{"formula": "Zr2PbCaO6", "sg": "P4/mmm", "xc": "DFT-PBEsol", "remark": "doubtful", "hole eff. mass (directional harmonic avg.) [m_e]": 1.780}
{"formula": "InAlSb2", "sg": "P3m1", "case": "+2% uniaxial strain along [11-20], other dimensions held", "xc": "DFT-r2SCAN", "hole eff. mass (directional harmonic avg.) [m_e]": 0.126, "total energy per atom referenced to zero strain [meV atom⁻¹]": 3.419, "uniaxial stress (tension positive) [GPa]": 1.663}
{"formula": "chalcopyrite ZnGeP2", "sg": "I-42d", "case": "-2% biaxial strain in the (001) plane", "xc": "DFT-PBE", "hole eff. mass (directional harmonic avg.) [m_e]": 0.185, "total energy per atom referenced to zero strain [meV atom⁻¹]": 6.795, "avg. in-plane stress (+ = tension) [GPa]": -2.658, "measured": "unstrained ZnGeP2 (I-42d): hole mass 0.5 m_e (260 to 430 K, transport)"}
{"formula": "AgK5S3", "sg": "P-62m", "xc": "DFT-PBE", "remark": "doubtful", "hole eff. mass (directional harmonic avg.) [m_e]": 4.133}
{"formula": "cubic spinel zinc indate", "case": "+2% [111] uniaxial strain", "xc": "DFT-r2SCAN", "remark": "doubtful", "hole eff. mass (directional harmonic avg.) [m_e]": 1.606}
{"formula": "Ca3ZnF8", "sg": "Cmmm", "xc": "DFT-PBEsol", "remark": "doubtful", "hole eff. mass (directional harmonic avg.) [m_e]": 3.894}
{"formula": "HfTi2SiO8", "sg": "C2/m", "case": "-1% biaxial strain in the (001) plane", "xc": "DFT-PBE", "hole eff. mass (directional harmonic avg.) [m_e]": 2.861, "total energy per atom referenced to zero strain [meV atom⁻¹]": 2.512, "avg. in-plane stress (+ = tension) [GPa]": -3.620}
{"formula": "Cd4HgSe5", "sg": "Cm", "xc": "vdW-DF-C09", "hole eff. mass (directional harmonic avg.) [m_e]": 0.090}
{"formula": "ordered InSe0.5S0.5", "sg": "P-6m2", "xc": "PBE+D4", "hole eff. mass (directional harmonic avg.) [m_e]": 0.163}
{"formula": "wurtzite gallium monophosphide", "sg": "P63mc", "case": "(0001) biaxial strain, ε = -0.75%", "xc": "DFT-r2SCAN", "hole eff. mass (directional harmonic avg.) [m_e]": 0.287, "total energy per atom referenced to zero strain [meV atom⁻¹]": 1.539, "avg. in-plane stress (+ = tension) [GPa]": -1.644, "measured": "unstrained GaP (F-43m): hole mass 0.67 m_e (300 K)"}
{"formula": "GeSiO4", "sg": "Imm2", "case": "at 7.5 GPa", "xc": "DFT-PBE", "remark": "doubtful", "hole eff. mass (directional harmonic avg.) [m_e]": 1.967}
{"formula": "Pb5SSe2Te2", "sg": "R3m", "case": "(0001) biaxial strain, ε = +2.4%", "xc": "LAK", "hole eff. mass (directional harmonic avg.) [m_e]": 0.146}